Simulation summary

DFT-HSE06 run on Pt2Pd2Mg [Immm] finished: formation energy per atom = -0.47 eV per atom
DFT-PBEsol run on Y2PtCu [Amm2] finished: formation energy per atom = -0.77 eV per atom